DFT results

crystal	space group	system	functional	remark	volume [Å³/atom]
Zn2HgMg2Se5	I-4m2	under an applied pressure of 1.5 GPa	PBEsol	-	24
HfTaZn	Ima2	-	MACE-MPA-0 (machine-learned potential)	-	18
Ru3MnY2Si4	C222	-	HISS	doubtful	16
MgY3C	Pm-3m	-	r2SCAN-L	-	25